First-principles data

Ir(111)-(2×2) with 0.25 ML of O in fcc sites, Cl atom (in Cl3MoO; bonded to Mo, and to Ir of the surface) of reacted MoOCl4 (split into Cl3MoO (on Ir and O) and Cl (on Ir)), surface concentration Γ = 0.98 nm⁻² | RPBE ΔSCF on r2SCAN+rVV10 geometries (remark: its lab check passed, but had no case like this; other products may be lower) | EB(Cl 2p3/2) (EF = 0, calibrated to one experimental line) 198.15 eV
bare amorphous Al2O3, Cl atom (in Cl3Zr; bonded to Zr; one of 2 alike) of reacted ZrCl4 (split into Cl3Zr (on Al and O) and Cl (on Al)), coverage 0.90 per nm² | HSE06 ΔSCF on r2SCAN+rVV10 geometries (remark: its lab check passed, but had no case like this; one small patch, and a learned potential made the glass; other products may be lower) | Cl 2p3/2 core-level binding energy (CLBE, from the surface's pre-adsorption vacuum level, aligned to one measured peak) 204.95 eV
clean m-ZrO2(001), Cl atom (bonded to Zr of the surface) of reacted MoO2Cl2 (split into ClMoO2 (on O and Zr) and Cl (on Zr)), surface concentration Γ = 0.93 nm⁻² | PBEsol ΔSCF on r2SCAN+rVV10 geometries (remark: its lab check passed, but had no case like this; the surface is metastable, as it has a lower form; other products may be lower) | Cl 2p3/2 core-level binding energy (CLBE, from the surface's pre-adsorption vacuum level, aligned to one measured peak) 203.30 eV